First-principles data

Compound	Symmetry	Theory	ΔHf [eV/atom]
CdAs	Pbca, orthorhombic	r²SCAN	-0.16